Calculated properties

amorphous gallium-zinc oxide (1:5 Ga:Zn), Zn atom (bonded to 4 O; 3.86 Å from the defect) at interstitial H (charge -1; as a hydroxyl; nearest metals Ga at 2.2 Å, Ga at 2.5 Å, Zn at 2.6 Å, Zn at 2.6 Å and Zn at 2.9 Å); r2SCAN (remark: such values missed their lab check; a learned potential made the glass; it may ionize in a larger cell; metals trap two of the electrons, and in HSE06 such forms are almost never as stable as charge +1); C_Q (e²qQ/h) of ⁶⁷Zn 22.9 MHz; quadrupolar asymmetry 0.56
amorphous gallium-zinc oxide (1:2 Ga:Zn), Zn atom (bonded to 4 O; 3.45 Å from the defect) at an O vacancy holding one H (charge +1; as H on metal; the missing O was bonded to 1 Ga and 3 Zn; nearest metals Ga at 1.8 Å, Zn at 2.3 Å, Zn at 2.4 Å, Zn at 2.5 Å and Zn at 3.6 Å); HSE06 on r²SCAN geometries (remark: such values missed their lab check; a learned potential made the glass); C_Q (e²qQ/h) of ⁶⁷Zn 3.7 MHz